junction between Al0.0625Ga0.9375As0.625P0.375 and Al0.5Ga0.5As0.8125Sb0.1875 on a (001) GaAs substrate; HSE06 + spin-orbit coupling; electron barrier from the first layer into the second layer: 0.0664 eV; hole barrier from the first layer into the second layer: -0.228 eV; calculated band gap Eg of the first layer: 1.69 eV; calculated band gap Eg of the second layer: 1.52 eV
tetragonal titanium aluminide (110)/tetragonal tellurium dioxide (100) interface; r²SCAN+rVV10 with HSE06 band edges (remark: this method failed a lab check: a barrier's change between two metals on one substrate); n-type barrier height: 1.67 eV; p-type barrier height: 2.46 eV
tetragonal iron platinum (001) on cubic potassium magnesium fluoride (100); r²SCAN+rVV10 (remark: this method failed a lab check: work of separation); work of separation: 1.05 J/m2
Pbcm CaNb2O4(100) on F-43m AlAs(110); r²SCAN+rVV10 with HSE06 band edges; hole barrier from the film into the substrate: 1.14 eV; electron barrier from the substrate into the film: 1.25 eV
orthorhombic Zn2PN3(100)/hafnium oxide (010) (Pbca) stack; r²SCAN+rVV10 with HSE06 band edges; hole barrier from the film into the substrate: 1.06 eV; electron barrier from the substrate into the film: -0.738 eV
I41/amd Sn(110) on P4/mmm Sr2Nb5O9(001); r²SCAN+rVV10; work of separation: 1.03 J/m2; shortest nearest-neighbor distance across the interface: 3.37 Å; ΔΦ (film relative to the substrate): 2.92 eV
rosiaite (lead metaantimonate); DFT-r2SCAN; compression modulus: 106 GPa
cubic barium fluoride (110)/orthorhombic beryllium aluminate (010) stack; r²SCAN+rVV10 with HSE06 band edges; hole barrier from the film into the substrate: -0.957 eV; electron barrier from the substrate into the film: -0.529 eV
NiAl(110) on LiF(001) (rock salt structure); r²SCAN+rVV10 with HSE06 band edges; n-type barrier height: 5.63 eV
magnesium manganese(III) oxide (space group I41/amd); revTPSS; net spin moment: 0.00 Bohr magnetons per atom; vs observed: MgMn2O4 (phase not stated): saturation moment per atom = 0.029 μB (4.2 K, approximate)
hexagonal Zr5Si3(10-10) on orthorhombic molybdenum trioxide (100); r²SCAN+rVV10; shortest nearest-neighbor distance across the interface: 2.01 Å; interfacial dipole: -2.73 eV
orthorhombic germanium selenide (001)/orthorhombic molybdenum trioxide (100) stack; r²SCAN+rVV10 with HSE06 band edges; hole barrier from the film into the substrate: 3.10 eV; electron barrier from the substrate into the film: 1.23 eV
P21/c MoO2(010) on Fm-3m Li2O(111); r²SCAN+rVV10 with HSE06 band edges (remark: this method failed a lab check: a barrier's change between two metals on one substrate); n-type barrier height: 5.76 eV; p-type barrier height: 0.910 eV
trigonal platinum diselenide (0001) on tetragonal barium peroxide (001); r²SCAN+rVV10; shortest nearest-neighbor distance across the interface: 2.97 Å; interfacial dipole: 0.405 eV
monoclinic Ag2SiS3(001)/orthorhombic disilicon dinitride oxide (010) stack; r²SCAN+rVV10 with HSE06 band edges; hole barrier from the film into the substrate: 0.523 eV; electron barrier from the substrate into the film: -3.62 eV
Al3Mn gate electrode on a-ZrO2; DFT-r2SCAN (remark: a learned potential made the glass; this method failed a lab check: effective work function on HfO₂); EWF: 3.68 eV